DFT results

formula & case & method & remark & result \\
\hline
the reaction Ir(C2H5)F5* → IrF5* + C2H5* on Ir(111) & - & rev-vdW-DF2 & this method puts whole depositions too far uphill & reaction energy relative to isolated adsorbed species, without coadsorbate interactions -0.33 eV \\
dimer-reconstructed Si(100)-(2×1) surface with each dimer atom capped by one F & etch step (*Ge)SiF3 → *GeF + SiF2(g) (SiF2 leaving; once the site has reacted with 2 F2; Ge in place of three of the site's Si neighbours), 1.18 nm² surface cell & HSE06-D3(BJ)//r2SCAN+rVV10 & r2SCAN+rVV10 missed its lab check on desorption & energy change of reaction through to fully separated products 3.38 eV; desorption energy of the product molecule 0.55 eV \\
TaCl5* + AlCl3* → AlCl4* + TaCl4* on Al3Ta(110) (Al termination) & - & optB88-vdW//rev-vdW-DF2 & this method puts whole depositions too far uphill; the program warned about an electronic state & reaction energy relative to isolated adsorbed species, without coadsorbate interactions -0.75 eV \\
methylated amorphous SiO$_2$ with 2.8 Si-CH$_3$/nm² and 1.4 OH/nm² (model of SiOCH) & reaction O-H* + Si(OH)(OtBu)3 → O-Si(OtBu)3* + H2O (Si(OH)(OtBu)3 = tris(tert-butoxy)(hydroxy)silane), 1.45 nm² supercell & rev-vdW-DF2//r2SCAN+rVV10 & not checked against measurements; one patch of a glass that a learned potential made; the slab may have a lower form & energy change of reaction from isolated reactants to adsorbed products -0.88 eV; ΔE, separated reactants → separated products -0.60 eV; desorption energy E$_{des}$ of the gas-phase product 0.28 eV \\
decomposition of adsorbed SiF$_3$CH$_3$ to adsorbed CH$_3$ and adsorbed SiF$_3$ on the W(110) surface & - & optB88-vdW//rev-vdW-DF2 & not checked against measurements & reaction energy relative to isolated adsorbed species, without coadsorbate interactions -0.93 eV \\
the reaction SiCl2OCH(CH3)2* → SiClOCH(CH3)2* + Cl* on Si-terminated C49-TiSi2(021) (axes a < c < b) & - & optB88-vdW//rev-vdW-DF2 & not checked against measurements & reaction energy relative to isolated adsorbed species, without coadsorbate interactions -0.32 eV \\
the reaction CH3C* → CH2C* + H* on Al/Ni-terminated NiAl(110) & - & optB88-vdW//rev-vdW-DF2 & not checked against measurements & reaction energy relative to isolated adsorbed species, without coadsorbate interactions 0.33 eV \\
wurtzite CoO(0001) with 5.7 bridging OH per nm² (a model of cobalt's native oxide) & reaction Ru(dmbd)(CO)3 → C9H9O3Ru* + H* (by C-H scission; Ru(dmbd)(CO)3 = tricarbonyl(2,3-dimethylbutadiene)ruthenium), 1.40 nm² cell & HSE06-D3(BJ)//r2SCAN+rVV10 & not checked against measurements & energy change of reaction from isolated reactants to adsorbed products -0.10 eV \\
reaction Ru(C2H5)Cp(CO)2* → Ru(cyclo[CCHCHCHCH])(C2H5)(CO)2* + H* on Ru(10-15) & - & RPBE//rev-vdW-DF2 & this method puts whole depositions too far uphill & reaction energy relative to isolated adsorbed species, without coadsorbate interactions -1.03 eV \\
Si$_3$H$_8$* ⟶ SiH$_3$SiHSiH$_3$* + H* dissociation on the mixed Ru/Si-terminated (110) facet of RuSi (CsCl type) & - & optB88-vdW//rev-vdW-DF2 & not checked against measurements; an adsorbate has partly split; a bond is so stretched that an adsorbate may be little more than its pieces & reaction energy relative to isolated adsorbed species, without coadsorbate interactions 0.49 eV \\
SiHBr$_2$* → SiHBr* + Br* on the Si-terminated Mo$_3$Si(110) surface & - & optB88-vdW//rev-vdW-DF2 & not checked against measurements & reaction energy relative to isolated adsorbed species, without coadsorbate interactions -0.01 eV \\
loss of one H atom from adsorbed CH$_3$CHCHCH$_2$ to the Rh(211) surface, leaving CH$_2$CHCHCH$_2$* and H* & - & r2SCAN+rVV10//rev-vdW-DF2 & not checked against measurements; the slab's lower magnetic state isn't used & reaction energy relative to isolated adsorbed species, without coadsorbate interactions -0.46 eV \\
reaction CN* → C* + N* on Al-terminated γ-TiAl(110) & - & RPBE//rev-vdW-DF2 & not checked against measurements & reaction energy relative to isolated adsorbed species, without coadsorbate interactions -1.24 eV \\
clean (0001) facet of Co & reaction CoCp2 → Co(C5H5)* + C5H5* (CoCp2 = bis(cyclopentadienyl)cobalt), 0.84 nm² supercell & rev-vdW-DF2//r2SCAN+rVV10 & not checked against measurements & energy change of reaction from isolated reactants to adsorbed products -2.77 eV \\
formation of Ta(NH$_2$)I* and HI* from Ta(NH$_2$)I$_2$* and H* on the nitrogen-terminated (10$\bar{1}$1) facet of ε-TaN & - & RPBE//rev-vdW-DF2 & this method puts whole depositions too far uphill & reaction energy relative to isolated adsorbed species, without coadsorbate interactions 1.87 eV \\
bare TiN(100) & reaction [C4H9S]* + MoCp2H2 → H* + [C4H9S]MoH(C5H5)2 (MoCp2H2 = bis(cyclopentadienyl)dihydridomolybdenum) at a full inhibitor layer of butanethiol (bound by BuSH → C4H9S* + ½ H2; 5.6 per nm²), less one molecule per cell,, 1.78 nm² cell & rev-vdW-DF2//r2SCAN+rVV10 & not checked against measurements; other bonds change too; the reference layer relaxed to a lower form & energy change of reaction from isolated reactants to adsorbed products 1.32 eV; ΔE, separated reactants → separated products 2.03 eV \\